Simulation summary

Crystal & Theory & Remark & Result \\
\hline
a single Mg adatom at an A step (with a square microfacet) of Al(111) & transition-state theory on r²SCAN+rVV10 & this method missed its lab check on barriers; the prefactor is assumed, and may be tenfold off & rate constant k(25 °C) per path for descent of the step by the exchange mechanism 1.8e+10 s⁻¹; rate constant k(100 °C) per path for descent of the step by the exchange mechanism 4.3e+10 s⁻¹ \\
single Pd adatom at a square-microfacet (A-type) step on the Cu(111) surface & transition-state theory on RPBE with r²SCAN+rVV10's prefactor & the same calculation in r2SCAN+rVV10 missed its lab check on barriers; the prefactor is assumed, and may be tenfold off & rate constant k(25 °C) per path for descent of the step by the exchange mechanism 4.5e+07 s⁻¹; rate constant k(100 °C) per path for descent of the step by the exchange mechanism 3.8e+08 s⁻¹; rate constant k(250 °C) per path for descent of the step by the exchange mechanism 4.3e+09 s⁻¹; rate constant k(400 °C) per path for descent of the step by the exchange mechanism 1.7e+10 s⁻¹ \\
a single Hf adatom at a B step (with a triangular microfacet) of Pd(111) & transition-state theory on r²SCAN+rVV10 with PBEsol's prefactor & this method missed its lab check on barriers; the adatom is metastable, as it's lower once it enters or rearranges the surface; the slab's magnetism may be an artefact; the prefactor is assumed, and may be tenfold off; only a scale, as the barrier is under 3 kT & rate constant k(250 °C) per path for descent of the step by the exchange mechanism 2.2e+11 s⁻¹; rate constant k(400 °C) per path for descent of the step by the exchange mechanism 3.7e+11 s⁻¹ \\
single Hf adatom at a square-microfacet (A-type) step on the Ru(0001) surface & transition-state theory on r²SCAN+rVV10 with PBEsol's prefactor & this method missed its lab check on barriers; the slab's magnetism may be an artefact; the prefactor is assumed, and may be tenfold off & rate constant k(25 °C) per path for descent of the step by the exchange mechanism 1.1e+06 s⁻¹; rate constant k(100 °C) per path for descent of the step by the exchange mechanism 1.9e+07 s⁻¹; rate constant k(250 °C) per path for descent of the step by the exchange mechanism 5e+08 s⁻¹; rate constant k(400 °C) per path for descent of the step by the exchange mechanism 3.1e+09 s⁻¹ \\
a single Zn adatom at a close-packed step of V(110) & transition-state theory on r²SCAN+rVV10 with PBEsol's prefactor & this method missed its lab check on barriers; the program warned about an electronic state; the prefactor is assumed, and may be tenfold off & rate constant k(25 °C) per path for descent of the step by the exchange mechanism 31000 s⁻¹; rate constant k(100 °C) per path for descent of the step by the exchange mechanism 1.1e+06 s⁻¹; rate constant k(250 °C) per path for descent of the step by the exchange mechanism 6e+07 s⁻¹; rate constant k(400 °C) per path for descent of the step by the exchange mechanism 5.6e+08 s⁻¹ \\
single Fe adatom at a close-packed step of Ni(100) & transition-state theory on r²SCAN+rVV10 with RPBE's prefactor & this method missed its lab check on barriers; the prefactor is assumed, and may be tenfold off & rate constant k(25 °C) per path for descent of the step by the exchange mechanism 0.14 s⁻¹; rate constant k(100 °C) per path for descent of the step by the exchange mechanism 71 s⁻¹; rate constant k(250 °C) per path for descent of the step by the exchange mechanism 84000 s⁻¹; rate constant k(400 °C) per path for descent of the step by the exchange mechanism 4.2e+06 s⁻¹ \\
a single Sb adatom at a B step (with a triangular microfacet) of Rh(111) & transition-state theory on r²SCAN+rVV10 with PBEsol's prefactor & this method missed its lab check on barriers; the slab's magnetism may be an artefact; the prefactor is assumed, and may be tenfold off & rate constant k(25 °C) per path for descent of the step by the exchange mechanism 66000 s⁻¹; rate constant k(100 °C) per path for descent of the step by the exchange mechanism 2.1e+06 s⁻¹; rate constant k(250 °C) per path for descent of the step by the exchange mechanism 1.1e+08 s⁻¹; rate constant k(400 °C) per path for descent of the step by the exchange mechanism 9.8e+08 s⁻¹ \\
single Ti adatom at a square-microfacet (A-type) step on the Pt(111) surface & transition-state theory on PBEsol & the same calculation in r2SCAN+rVV10 missed its lab check on barriers; the prefactor is assumed, and may be tenfold off & rate constant k(25 °C) per path for descent of the step by the exchange mechanism 2e+09 s⁻¹; rate constant k(100 °C) per path for descent of the step by the exchange mechanism 9.1e+09 s⁻¹; rate constant k(250 °C) per path for descent of the step by the exchange mechanism 5.2e+10 s⁻¹; rate constant k(400 °C) per path for descent of the step by the exchange mechanism 1.4e+11 s⁻¹ \\